According to PET-OMat-S (machine-learned potential), Sc2PdCu2 [I4/mmm] has a Hill shear modulus of 39.41 GPa, a VRH Young's modulus of 105.0 GPa, a c11 of 133.7 GPa, a c12 of 96.61 GPa, a c13 of 81.94 GPa and a c33 of 147.0 GPa.
At the LDA level, the (010) surface of Mg3In2Ga [Cmmm] (6.8 Å film) shows a workfunction of 4.08 eV.
At the PBEsol+SOC level, a neutral H vacancy in a sheet of VSe2H (48-atom cell) shows a total spin moment per cell of 1 Bohr magnetons, a largest local spin magnetic moment μ_spin of 0.320 Bohr magnetons and a max. abs. orbital moment on a single atom of 0.006 Bohr magnetons.
According to PBEsol, ZrTaO4 [P2_1/c] has a V/N of 12.2 Å^3/atom.
At the rev-vdW-DF2 level, B82-Zr2Al shows a heat of formation of -0.38 eV/atom.
At the HSE06 level, neutral V_W in TiTaWRu [P4mm] (32-atom supercell, elemental reference states) (remark: doubtful: it includes the strain energy of another functional's geometry) shows an E_form of 3.00 eV.
According to HISS, the (010) surface of Pd6ZnIn5 [C2/m] (d_slab = 13.7 Å) has a calculated VBM–CBM gap of 0.00 eV.
At the BEEF-vdW level, neutral K_i in K2P3 [Fddd] (40-atom host supercell, P-rich regime) (remark: doubtful: it includes the strain energy of another functional's geometry) shows an E_form of 2.58 eV.
According to r2SCAN, BaSrSeTe [R3m] has a reciprocal of the direction-averaged inverse hole effective mass of 0.478 m_0.
According to HSE06, neutral V_Zr (12-fold site) in Zr6FeZn [C2/m] (cell size N_atoms = 32) (remark: doubtful: the cells may be in different spin or electronic states, so their differences needn't come from the stated change) has a DOS near E_F (about ±0.4 eV) of 0.762 states/eV per atom, a degree of spin polarisation around E_F of -3.92 %, a total spin moment per cell of 5.524 Bohr magnetons and a largest local spin magnetic moment μ_spin of 2.957 Bohr magnetons.
According to PBEsol, Ca2Ru4B2Sn3Si [I4mm] has a DOS near E_F (about ±0.4 eV) of 0.344 states/eV per atom and an excess enthalpy over a mechanical mixture of P4/mmm CaRu2BSi2 and P4/mmm CaRu2BSn2 of 5.240 meV atom⁻¹.
According to r²SCAN+D3(BJ), Pt_Cu in TiCu2Ga [Fm-3m] (1-in-16 replacement) has a DOS near E_F (about ±0.4 eV) of 0.368 states/eV per atom.
At the r2SCAN level, the (001) surface of CoAgCu [C2/m] (d_slab = 13.5 Å) shows a workfunction of 4.07 eV.
According to PBEsol, the (100) surface of CaHf2Ir2 [I4/mmm] (d_slab = 8.8 Å) has a surface energy γ of 1.69 J/m^2.
According to r2SCAN, VGeO4 [I-4] has a calculated largest E_g near the Fermi energy of 2.602 eV and a calculated highest occupied to lowest unoccupied eigenvalue gap of 0.631 eV.
According to r²SCAN+rVV10, the (110) surface of AgSnInSe3 [Cmcm] (d_slab = 11.3 Å) has a surface energy γ of 0.52 J/m^2.
At the HSE06+D3(BJ) level, Cd substituting for Ta (site 2 of 2) in 4Hb-TaS2 [P63/mmc] (1 in 12) shows a ΔE_sub of 4.20 eV.
At the HSE06 level, the (100) surface of V2CoNi2Si4 [I4mm] (d_slab = 3.8 Å) shows a calculated VBM–CBM gap of 0.00 eV.
According to WC, La substituting for Sr (site 2 of 2) in Sr2ZnAl3 [Cm] (1 in 8) (remark: doubtful: it includes the strain energy of another functional's geometry) has a ΔE_sub of -0.44 eV.
According to MS-PBEl, P_N (site 2 of 3) in Nb6CN5 [P-6m2] (1-in-20 replacement) (remark: doubtful: it includes the strain energy of another functional's geometry) has a ΔE_sub of 2.55 eV.
According to PBEsol, CaMgAgGaSe4 [I-4] has an aggregate compressional wave velocity V_P of 3.739 km/s, a transverse sound velocity v_t of the polycrystalline aggregate of 1.445 km/s and a θ_D from elastic constants of 162.5 K.
At the HSE06 level, a (001)-oriented film of AgCl (around 8 angstroms thick, outermost silver swapped out for sodium) shows a calculated lowest direct band-gap energy E_dir of 5.166 eV.
According to HSE06, Sr4Ta3NbO14 [Amm2] has a calculated VBM–CBM gap of 4.27 eV.
According to PBEsol, Ag_Ni (site 1 of 2) in Co3Pd5Ni2 [P3m1] (doped with 25% silver) has a cell parameter a of 2.660 angstrom, a c lattice constant of 21.27 angstrom, an average of the 12 shortest interatomic distances from the doping site of 2.719 angstrom and a change in average atomic volume of 2.285 %.